DFT results

We ran r²SCAN ΔSCF on r²SCAN+rVV10 geometries on a Ta atom (bonded to 4 N, and to Ir of the surface) of intact adsorbed Ta(NtBu)(NEt2)3 on pristine iridium (111) substrate (coverage 0.63 per nm²) (remark: its lab check passed, but had no case like this; its calibration, in a metal, may not carry over; less sure for a transition metal in a compound) and found that its core-level Ta 4f7/2 binding energy (from the Fermi level, calibrated to one measured line) is 23.91 eV.
When a surface Ta atom (bonded to 10 Ta, and to N of the adsorbate; 0.2 Å above the adsorbate-free surface's top heavy atom; one of 2 alike) beside reacted N2O (split into N2 (on Ta) and O (on Ta)) on pristine tantalum (110) substrate (coverage 0.81 per nm²) is calculated with PBEsol ΔSCF on r²SCAN+rVV10 geometries (remark: other products may be lower), the core-level Ta 4f7/2 binding energy (from the Fermi level, calibrated to one measured line) is 22.39 eV and the core-level Ta 4f7/2 binding-energy shift (relative to the substrate's own line) is 0.82 eV.